Simulation summary

crystal  symmetry  theory  result
C6H5AsN2S2  P-1  r2SCAN+rVV10 shifted to the HSE06 gap  n(589 nm) at 33° from c 2.04; refractive index at 589 nm in a direction 45° from the b axis 2.13; refractive index for 589 nm light polarised at an angle of 48° to the a-axis 2.56
AgCu2NbSe4  P-42m  r2SCAN+rVV10  K/G 1.85; v_l 3.30 km/s; transverse acoustic velocity 1.85 km/s; average sound velocity 2.06 km/s; Debye temperature θ_D 212 K; κ_min 0.47 W/(m K)
La5Ru3In2  I213  r2SCAN meta-GGA  avg. Bader charge (La) 1.12 e; avg. Bader charge (Ru) -1.55 e; avg. Bader charge (In) -0.46 e
Ba2AgP  R3m  r2SCAN+rVV10  density of states effective mass for electrons 0.95 m_e; effective DOS N_c (T = 300 K) 2.3e+19 per cm³; energy of the next conduction band above the lowest one 0.91 eV; effective mass of a hole (m*_h) 1.7 m_e; effective hole mass for density of states calculations 6.3 m_e; VB effective density of states at 300 K 3.9e+20 per cm³
Sr2ThHfP4  P2/m  HSE06 hybrid DFT  calculated bandgap 0.23 eV
Sc8C3ON3  R-3m  r2SCAN meta-GGA  average interband ε₂ between 800 and 2500 nm 14
PdAu2Sn2Sb2  C2/m  r2SCAN meta-GGA  V_zz at the Sb nucleus 9.30 ×10²¹ V/m²; Sb-site field-gradient asymmetry parameter 0.11; unsigned quadrupole coupling constant (QCC) of Sb 122 MHz; highest Sb NQR frequency 36.5 MHz
Rb2LiGeBr5  Cmc21  r2SCAN+rVV10  E_above_hull 26 meV/atom; E_coh per atom 3.11 eV atom⁻¹; density ρ 3.81 g/cm3
B2 MnNi  Pm-3m  r2SCAN meta-GGA  total magnetic moment per atom 2.40 Bohr magnetons per atom
CaLaMnCrO6  Pc  r2SCAN+U  manganese site moment 2.51 Bohr magnetons; chromium site moment -2.36 Bohr magnetons
LiTl3Pa2Se6  C2/m  r2SCAN+rVV10  occupation n_6s per Tl atom 1.9; Tl 6s-band center vs. VBM (occupied states) -5.33 eV; occupation n_6p per Tl atom 0.9; occupation n_6d per Pa atom 2.4; occupation n_5f per Pa atom 1.8; Pa 5f-band center vs. VBM (occupied states) -0.99 eV
TiNiCu2  F-43m  r2SCAN meta-GGA  V/N 12.3 A^3/atom